DFT results

Cd₂Zn₂SnGeO₈ in Pmm2 was studied in MACE-MPA-0 (machine-learned potential), where its bulk modulus equals 132 GPa.

Cd3ZnSeS3 in Pmm2 was studied in PET-OMat-S+D3(BJ) (machine-learned potential), where its bulk modulus equals 59 GPa.

Zn₅S₂Se₂Te in I4̄m2 was studied in DFT-PBE, where its bulk modulus equals 59 GPa.

Within PET-OMat-S (machine-learned potential), Ru₄Cu₃Al₃ in C2/m is found to have a bulk modulus of 180 GPa.

NbW₂Mo₃ in Amm2 was studied in MACE-MPA-0 (machine-learned potential), where its bulk modulus equals 322 GPa.

Within DFT-PBE, Cu₄SO in P4̄3m is found to have a bulk modulus of 86 GPa.

Within DFT-PBEsol, MgCdZn₂S₄ in R3m is found to have a bulk modulus of 67 GPa.

CdCrSe₂ in R3m was studied in PET-OMat-S (machine-learned potential), where its bulk modulus equals 48 GPa.